Q: What does HSE06 (relaxed in HSE06) give for a N₂ molecule at an interstitial site in amorphous InGaZnO with an In:Ga:Zn ratio of 1:1:4 (mean over sites next to voids) (remark: a learned potential made the glass; not checked against measurements; a lower hop is often missed; one hop doesn't show how mobile it is)?
A: The minimum energy barrier for one N₂ hop to another site at charge 0 is 1.79 eV.

Task: estimate the r2SCAN result for an O atom (bonded to 1 In and 3 Zn; 3.99 Å from the defect) at interstitial H (charge -1; as a hydroxyl; nearest metals Zn at 2.4 Å, Zn at 2.4 Å, Zn at 2.5 Å, Zn at 2.8 Å and In at 2.9 Å) in amorphous In-Ga-Zn-O (In:Ga:Zn = 1:1:2) (remark: not checked against measurements; a learned potential made the glass; it may ionize in a larger cell; metals trap two of the electrons, and in HSE06 such forms are almost never as stable as charge +1; includes a lasting rearrangement of the glass; without the cell's charged background, about 0.2 eV higher per unit of positive charge; with the core hole its sign may differ).
Answer: initial-state O 1s core-level binding energy shift relative to the O average in the defect-free film 0.29 eV and initial-state O 1s core-level binding energy shift relative to the same atom in the defect-free structure 0.37 eV